DFT results

According to PBEsol on r²SCAN geometries, Si-for-Ru substitution in amorphous Ru37Ta37N26 (mean over sites) (remark: not checked against measurements; a learned potential made the glass; only 2 sites gave a value; sites were chosen for an easy hop of the host's atom) has a vacancy exchange barrier with a neighboring Ru vacancy of 1.21 eV.
At the r2SCAN level, Ir on Ru's site in amorphous Ru46W28N26 (mean over sites) (remark: not checked against measurements; a learned potential made the glass; some hops end in hardly any well; only 2 sites gave a value; sites were chosen for an easy hop of the host's atom) shows a vacancy exchange barrier with a neighboring Ru vacancy of 0.80 eV and a vacancy-hop activation energy relative to Ru self-diffusion (migration barrier difference minus binding energy) of -0.10 eV.
At the r2SCAN level, Y on Ru's site in amorphous Ru50Ta50 (mean over sites) (remark: not checked against measurements; a learned potential made the glass; some hops end in hardly any well; only 2 sites gave a value; sites were chosen for an easy hop of the host's atom) shows a vacancy exchange barrier with a neighboring Ru vacancy of 0.09 eV.
At the RPBE on r²SCAN geometries level, Mo-for-Ru substitution in amorphous Ru50Zr50 (mean over sites) (remark: not checked against measurements; a learned potential made the glass; sites were chosen for an easy hop of the host's atom) shows a vacancy exchange barrier with a neighboring Ru vacancy of 1.07 eV.
According to PBEsol on r²SCAN geometries, Al-for-Ru substitution in amorphous Ru72B28 (mean over sites) (remark: not checked against measurements; a learned potential made the glass; sites were chosen for an easy hop of the host's atom) has a vacancy exchange barrier with a neighboring Ru vacancy of 0.30 eV.